With DFT-LDA, we obtain for SbNbTe4 (Pmn2_1) a DOS near E_F (about ±0.4 eV) of 0.540 states/eV per atom.
Calculations on L10 CoNi (110) (P4/mmm) (6.9 Å slab) with r²SCAN yield a magnetization M of 1.32 μ_B/atom.
Calculations on Ta2VC3 (001) (Immm) (4.7 Å slab) with PET-OMat-S (machine-learned potential) yield a surface formation energy of 3.09 J m-2.
With PET-MAD-S 1.6 (machine-learned potential), we obtain for Pt3Hg (Pm-3m) a mean atomic volume of 16.5 Å3/atom.
Calculations on La substituting for Ba in BaAlSi (P-6m2) (1 in 8) with r²SCAN yield a lattice parameter along the a axis of 4.295 Å, a c-axis lattice parameter of 5.100 Å, a mean dopant-site bond length (CN = 12) of 3.483 Å and a change in average atomic volume of -2.489 %.
With r²SCAN, we obtain for the (110) surface of Hf2VRh (P4/mmm) (6.8 Å film) a DOS near E_F (about ±0.2 eV) of 1.426 states/eV per atom.
With PBE+D3(BJ), we obtain for TaMo2SnSe4S4 (P3m1) a crystallographic density D_x of 6.493 g/cm3, an average nearest-neighbour interatomic distance of 2.514 Å, a lattice parameter along the a axis of 3.339 Å, a c-axis lattice parameter of 24.79 Å, a mean nearest-neighbour (NN) distance of sulfur for a coordination number of 3 of 2.466 Å and a mean nearest-neighbour (NN) distance of selenium for a coordination number of 3 of 2.608 Å.
Calculations on In substituting for Ir in Ir2Pd (I4/mmm) (1 in 18) with GGA-PBE yield a ΔE_sub of -0.06 eV.
Calculations on the (010) surface of WMoSi4 (P21/m) (6.8 Å film) with rSCAN yield a work function Φ of 4.32 eV.
Calculations on a two-dimensional crystal of ScHO2 (Cmc2_1) (1L nanosheet) with HSE yield an ionization potential of 6.20 eV.
Calculations on the point defect P_Si (site 4 of 4) in SnSi4 (C2/m) (on 1 of 24 sublattice sites) with DFT-LDA (remark: doubtful) yield a calculated energy separation between the highest filled and lowest empty states of 0.000 eV.
Calculations on In2ScAlO4 (P-3m1) with GGA-PBE yield a calculated energy separation between the highest filled and lowest empty states of 0.000 eV.